First-principles data

1. tetragonal Pt4Zr3Sb4 (space group I-42m), neutral point defect Sb_Zr (site 1 of 2), 33-site supercell, all Δμ = 0 relative to the elemental phases: r2SCAN+SOC (remark: doubtful: it includes the strain energy of another functional's geometry) formation enthalpy 3.45 eV
2. cubic CoMnNbHf (space group F-43m), neutral point defect V_Mn, 32-site supercell, all Δμ = 0 relative to the elemental phases: TM (remark: doubtful: it includes the strain energy of another functional's geometry) formation enthalpy 1.38 eV
3. CsRhSe2 (space group P-3m1), neutral Rh interstitial, 36-atom cell, from the pure elements: HSE (remark: doubtful: it includes the strain energy of another functional's geometry) formation enthalpy 2.34 eV
4. rhombohedral Bi2Sr3S4Te2 (space group R-3m), neutral point defect V_S (next to 6 Sr), 33-site supercell, all Δμ = 0 relative to the elemental phases: r2SCAN+D3(BJ) formation enthalpy 5.54 eV